Computed values

tetragonal Sn3Ag in I4/mmm
functional: GGA-PBEsol
softest optical mode frequency at q = 0 (negative if unstable): 44.06 1/cm

zinc-blende cadmium telluride
functional: DFT-LDA
isotropic Poisson ratio (VRH): 0.349
polycrystalline longitudinal sound velocity: 3.320 km/s
shear sound speed (polycrystalline): 1.600 km/s
Debye temperature from elastic constants: 166.0 K
experimental value: Poisson's ratio = 0.4, longitudinal speed of sound = 3.4 km/s (zincblende, 300 K), transverse speed of sound = 1.7 km/s (zincblende, 300 K), Debye temperature = 160 K (cubic)

tetragonal zirconium dihydride
functional: GGA-PBEsol
calculated density: 5.781 g/cm³
mean nearest-neighbor separation: 2.065 Å
a-axis length: 3.515 Å
unit-cell edge length c: 4.337 Å
average Zr-site bond length (8 nearest neighbors): 2.065 Å
experimental value: density = 5.61 g/cm³ (298 K), a = 3.519 Å (tetragonal, 298 K, body-centred tetragonal cell)

rock-salt MgSe in Fm-3m
functional: GGA-PBEsol
volume per atom: 20.2 Å^3/atom

tetragonal GaHf2 in I4/mcm
functional: DFT-LDA
electronic DOS in a window of about ±0.2 eV centered on the Fermi energy: 0.899 states/eV per atom

tetragonal Zn2MgO3 in I-4m2, -1% biaxial strain parallel to (100)
functional: GGA-PBEsol
remark: without LO-TO splitting
highest phonon wavenumber at q = 0 (without LO–TO splitting): 583 1/cm

tetragonal Al2CuRu in P4/mmm
functional: r²SCAN
softest optical mode frequency at q = 0 (negative if unstable): 147.8 1/cm
e-ph resistivity at 300 K (I ∥ ab): 7.910 μΩ·cm
c-axis electron-phonon resistivity at 300 K: 10.81 μΩ·cm
e-ph coupling constant: 0.291
300 K electron mean free path: 17.02 nm

LiF in Fm-3m
functional: GGA-PBEsol
G_Hill: 53.75 GPa
aggregate Young's modulus Y (VRH): 130.0 GPa
elastic constant C11: 132.4 GPa
elastic constant C12: 45.50 GPa
elastic constant C44: 61.97 GPa
highest Gamma-point phonon wavenumber of the calculated cell: 461.3 1/cm
experimental value: shear modulus = 49 GPa, Young's modulus = 116 GPa (cubic, 293 K, polycrystal average from single-crystal data), C11 = 112 GPa (293 K), C12 = 42.4 GPa (NaCl structure, single crystal, adiabatic, extrapolated to 0 K), C44 = 63.64 GPa (NaCl type, single crystal, 298 K, adiabatic)

tetragonal lead dihydride in P4_2/mnm
functional: GGA-PBEsol
volume per atom: 15.4 Å^3/atom

B1 magnesium oxide, -0.5% biaxial strain parallel to (001)
functional: GGA-PBEsol
G_Hill: 127.5 GPa
aggregate Young's modulus Y (VRH): 302.9 GPa
elastic strain energy: 0.493 meV/atom
half-trace of the in-plane stress tensor (compression negative): -1.681 GPa
isotropic Poisson ratio (VRH): 0.188
experimental value: unstrained MgO (Fm-3m): shear modulus = 130 GPa, Poisson's ratio = 0.18 (298 K); unstrained MgO (NaCl type, Fm-3m): Young's modulus = 310 GPa (polycrystal)

LiPdGa2 in Fm-3m, on the lattice of LiPdAl2
functional: GGA-PBEsol
softest optical mode frequency at q = 0 (negative if unstable): 155.2 1/cm

orthorhombic silicon carbide in Imm2
functional: PET-OMAD-S (machine-learned potential)
G_Hill: 113.5 GPa
aggregate Young's modulus Y (VRH): 282.4 GPa
isotropic Poisson ratio (VRH): 0.243
polycrystalline longitudinal sound velocity: 10.63 km/s
shear sound speed (polycrystalline): 6.190 km/s
Debye temperature from elastic constants: 912.8 K
experimental value: SiC (3C, F-43m): Debye temperature = 1200 K (quoted as acoustic-phonon Debye temperature, approximate); SiC (6H, P63mc): Young's modulus = 470 GPa (single crystal, 298 K, indentation on basal plane; platelets with minor 4H, indentation elastic recovery); SiC (alpha, P63mc): shear modulus = 192 GPa (293 K); SiC (phase not stated): longitudinal speed of sound = 12200 m/s (ceramic, ultrasonic pulse-echo), transverse speed of sound = 7.27 km/s; SiC (α, P63mc): Poisson's ratio = 0.168

ScInN2 in P4/mmm, 1 + 1 superlattice
functional: DFT-LDA
E_f: -1.09 eV atom⁻¹

rhombohedral zinc silicon nitride in R-3m, -1.6% biaxial strain parallel to (0001)
functional: GGA-PBEsol
compression modulus: 282 GPa

B2 ruthenium aluminide in Pm-3m
functional: GGA-PBE
remark: without LO-TO splitting
highest phonon wavenumber at q = 0 (without LO–TO splitting): 309 1/cm

tetragonal NbTaTiC3 in I4mm
functional: GGA-PBEsol
volume per atom: 10.7 Å^3/atom

tetragonal HfSiC2 in P-4m2, -1% [100] uniaxial strain
functional: GGA-PBEsol
unit-cell edge length c: 4.817 Å
calculated density: 7.444 g/cm³
mean nearest-neighbor separation: 1.984 Å
min. C–1NN distance: 1.931 Å
largest C–ligand distance in the first coordination shell: 2.134 Å
average strain perpendicular to the loading direction: 0.242 %

TiVC2 in R-3m
functional: MS2
remark: doubtful: it includes the strain energy of another functional's geometry
E_f: -0.70 eV atom⁻¹

rock-salt BaSe in Fm-3m
functional: GGA-PBEsol
G_Hill: 22.79 GPa
aggregate Young's modulus Y (VRH): 57.55 GPa
elastic constant C11: 93.52 GPa
elastic constant C12: 13.78 GPa
elastic constant C44: 15.39 GPa

C15 ZrV2 in Fd-3m
functional: optB88-vdW
theoretical E_gap: 0.00 eV
experimental value: band gap = 0 eV (a metal, no gap)

hexagonal Al3Ir in P6_3/mmc
functional: r²SCAN
volume per atom: 15.3 Å^3/atom

InAlN2 in R3m, +0.5% biaxial strain in the (0001) plane
functional: GGA-PBEsol
volume per atom: 12.9 Å^3/atom

rock-salt rubidium chloride in Fm-3m
functional: PW91
theoretical E_gap: 5.08 eV
experimental value: band gap = 8.5 eV (rock salt, mostly low-temperature values)

B1 titanium carbide
functional: GGA-PBEsol
compression modulus: 267 GPa
experimental value: bulk modulus = 254 GPa

tetragonal calcium tungstate in I4_1/amd
functional: r2SCANh
theoretical direct band gap: 5.636 eV

wurtzite zinc oxide, at 12 gigapascals
functional: HSE06@PBE
theoretical E_gap: 2.76 eV
experimental value: ZnO (wurtzite, P63mc) at ambient pressure: band gap = 3.2 eV

trigonal lead metaniobate in P-31m
functional: PET-OMAD-S (machine-learned potential)
softest optical mode frequency at q = 0 (negative if unstable): -74.48 1/cm

hcp zinc, +1.5% biaxial strain parallel to (11-20)
functional: DFT-LDA
electronic DOS in a window of about ±0.2 eV centered on the Fermi energy: 0.201 states/eV per atom
⟨vF⟩: 14.26 10⁵ m/s
elastic strain energy: 3.766 meV/atom
half-trace of the in-plane stress tensor (compression negative): 2.917 GPa

tetragonal CuPt in I4_1/amd
functional: WC
electronic DOS in a window of about ±0.2 eV centered on the Fermi energy: 0.797 states/eV per atom
⟨vF⟩: 2.867 10⁵ m/s

hexagonal PdAg2Au in P-6m2
functional: PET-OMat-S (machine-learned potential)
elastic constant C44: 25.58 GPa
isotropic Poisson ratio (VRH): 0.376
polycrystalline longitudinal sound velocity: 3.541 km/s
shear sound speed (polycrystalline): 1.579 km/s
Debye temperature from elastic constants: 205.7 K

monoclinic CuLaO2 in C2/m
functional: rSCAN
theoretical E_gap: 2.78 eV

KO3Br in R3m, +1.2% biaxial strain in the (0001) plane
functional: PET-OMat-S (machine-learned potential)
remark: doubtful: it relaxed to a cell whose proportions differ from the given one's by over 8%
elastic strain energy: 0.620 meV/atom
half-trace of the in-plane stress tensor (compression negative): 0.441 GPa